{"compound": "TiSi2", "space_group": "P6222", "system": "C40 structure, in shear on (0001) along [-12-10], other stresses relaxed", "method": "r2SCAN", "remark": "not checked against measurements; approximate; only a few wavevectors were tested", "critical true stress σ_c (elastic instability occurs first) [GPa]": 17.4, "engineering shear strain at the onset of instability [%]": 26.6}
{"compound": "niobium disilicide (NbSi2)", "space_group": "#180", "system": "C40 structure, (11-20)[0001] shear, all other stress components relaxed", "method": "r2SCAN", "remark": "not checked against measurements; approximate; only a few wavevectors were tested", "critical true stress σ_c (elastic instability occurs first) [GPa]": 23.8, "engineering shear strain at the onset of instability [%]": 20.8}